Calculated properties

B2GP-PLYP-D3(BJ)//ωB97X-D3(BJ) predicts that the reaction AlBrI<sub>2</sub>(g) + e⁻ → AlBrI⁺(g) + I⁻(g) + e⁻ (remark: not checked against measurements) has a minimum energy thermochemically required for the reaction at 0 K of 7.74 eV.